sulfur interstitial in the subsurface region of tetragonal WSi2(112) (Si-terminated), most stable subsurface site within 2.15 Å of the surface, 1.2 S per nm² / rev-vdW-DF2 (remark: metastable, as a structure with a displaced host atom lies over 1 eV lower) / smallest of the three sulfur vibration frequencies in the rigid-lattice approximation 306 cm^-1 / vibrational wavenumber of S in the frozen host (intermediate mode of three) 326 cm^-1 / frequency ν of the stiffest of the three localized S modes with the host held fixed 463 cm^-1
activated complex for sulfur diffusion into the (110) face of niobium, 1.6 × 10¹⁴ S atoms/cm², between the preferred adsorption site and the preferred site up to 2.15 Å below the surface / rev-vdW-DF2 / vibrational wavenumber of S in the frozen host (lower of two modes normal to the path) 204 cm^-1 / frequency ν of the stiffer of the two S vibrations perpendicular to the diffusion path, host held fixed 403 cm^-1
single S atom inserted into amorphous Ta4N5, in one cell, at the most stable site, with nearby atoms Ta 2.45, Ta 2.47, Ta 2.53, Ta 2.54, Ta 2.62, N 2.77 Å away / r²SCAN (remark: a most stable site has a host atom moved to another place, and a lower one may have been missed; a learned potential made the glass) / lowest of the three local vibrational mode (LVM) frequencies of S in the frozen host 290 cm^-1 / frequency of the second-lowest of the three sulfur vibrational modes with the host held fixed 330 cm^-1 / frequency of the highest of three localized S vibrations with the host held fixed 407 cm^-1
S(ads) on the Pt (111) facet, 2.1 S atoms per nm², energetically preferred site / rev-vdW-DF2 / smallest of the three sulfur vibration frequencies in the rigid-lattice approximation 264 cm^-1 / vibrational wavenumber of S in the frozen host (intermediate mode of three) 266 cm^-1 / frequency ν of the stiffest of the three localized S modes with the host held fixed 341 cm^-1
an extra S atom in amorphous Ta2N, in one cell, at the most stable site, with nearby atoms Ta 2.57, Ta 2.57, Ta 2.58, Ta 2.62, Ta 2.66, Ta 2.66 Å away / r²SCAN (remark: a most stable site has a host atom moved to another place, and a lower one may have been missed; a learned potential made the glass) / lowest of the three local vibrational mode (LVM) frequencies of S in the frozen host 226 cm^-1 / frequency of the second-lowest of the three sulfur vibrational modes with the host held fixed 274 cm^-1 / frequency of the highest of three localized S vibrations with the host held fixed 319 cm^-1